Computed values

rev-vdW-DF2 predicts that the reaction Ru(C2H5)Cp(CO)2* → RuCp(CO)2* + C2H5* on Ru(0001) precovered with 7.5 H per nm² (surface cell area 1.59 nm²) (remark: this method missed its lab check on clean surfaces' barriers) has a forward activation barrier from the adsorbed reactant of 0.61 eV, an Ea,app (from the gas-phase reactant) of -1.99 eV and a change in apparent activation energy relative to the clean surface, both measured from the gas phase of 0.38 eV. rev-vdW-DF2 gives splitting of chemisorbed TiCl2 into adsorbed TiCl and a chlorine adatom on Si-terminated C54-type TiSi2(111) (remark: this method missed its lab check) a forward activation barrier from the adsorbed reactant of 0.42 eV. RPBE//rev-vdW-DF2 predicts that the reaction SiCl2CH3* → CH3* + SiCl2* on Si-terminated hexagonal MoSi2(10-11) has a forward activation barrier from the adsorbed reactant of 0.97 eV. RPBE//rev-vdW-DF2 predicts that the reaction SiI2CH3* → SiICH3* + I* on Mo(110) (remark: the saddle is mainly another motion than the bond's breaking; a reactant or product has no intact minimum; further bonds break past the saddle) has a forward activation barrier from the adsorbed reactant of 0.11 eV. optB88-vdW//rev-vdW-DF2 gives the decomposition of adsorbed Mo(NH)Cl3 to adsorbed MoCl3 and NH over the Mo/N-terminated (001) surface of β-Mo2N (remark: the same calculation in rev-vdW-DF2 missed its lab check; the program warned about an electronic state; a much lower path may exist) a forward activation barrier from the adsorbed reactant of 1.26 eV. rev-vdW-DF2 predicts that the elementary step *CH3NH2 → *CH2NH2 + *H on the Ni/Si-terminated (010) facet of NiSi in the cell setting with b < a < c (remark: this method missed its lab check) has a forward activation barrier from the adsorbed reactant of 1.37 eV and an Ea,app (from the gas-phase reactant) of -0.06 eV. rev-vdW-DF2 gives the reaction CNH* → NH* + C* on Rh(111) (remark: this method missed its lab check) a forward activation barrier from the adsorbed reactant of 1.43 eV. optB88-vdW//rev-vdW-DF2 predicts that the splitting of adsorbed Ta(NH2)Br into adsorbed Ta(NH)Br and one hydrogen adatom on the nitrogen-terminated (10-11) plane of epsilon-phase TaN (remark: the same calculation in rev-vdW-DF2 missed its lab check) has a forward activation barrier from the adsorbed reactant of 0.91 eV. RPBE//rev-vdW-DF2 predicts that isomerization of the cyclic adsorbate cyclo[CCCH2CH2CH(O)CCHCH2]* to ring-opened CCHCH2CCCH2CH2CHO* on Ir(211) has a forward activation barrier from the adsorbed reactant of 0.86 eV. optB88-vdW//rev-vdW-DF2 gives the reaction Co(CH3)Cl* → CoCl* + CH3* on Co(0001) (remark: the same calculation in rev-vdW-DF2 missed its lab check) a forward activation barrier from the adsorbed reactant of 0.48 eV. rev-vdW-DF2 gives HCN* dissociation to CN* + H* on the RhAl(110) surface exposing both Al and Rh (remark: this method missed its lab check) a forward activation barrier from the adsorbed reactant of 0.84 eV and an Ea,app (from the gas-phase reactant) of -0.49 eV. r²SCAN+rVV10//rev-vdW-DF2 predicts that *AlH3Cl → *AlH2Cl + *H on theta-CuAl2(001) (Al-terminated) (remark: the same calculation in rev-vdW-DF2 missed its lab check) has a forward activation barrier from the adsorbed reactant of 0.63 eV. r²SCAN+rVV10//rev-vdW-DF2 predicts that the reaction COOH* → CO2* + H* on N/Ti-terminated TiN(100) (remark: the same calculation in rev-vdW-DF2 missed its lab check) has a forward activation barrier from the adsorbed reactant of 1.03 eV. r²SCAN+rVV10//rev-vdW-DF2 gives CH3N(CH2)CHCHNCH3* dissociation to CH3N(CH)CHCHNCH3* + H* on the CoSi(100) surface exposing both Co and Si (remark: the same calculation in rev-vdW-DF2 missed its lab check; the slab's lower magnetic state isn't used) a forward activation barrier from the adsorbed reactant of 0.62 eV. RPBE//rev-vdW-DF2 predicts that CH3NC(CH3)NCH2* → CH3NC(CH3)NCH* + H* on the Al-terminated RuAl(100) surface has a forward activation barrier from the adsorbed reactant of 1.51 eV and an Ea,app (from the gas-phase reactant) of -0.83 eV.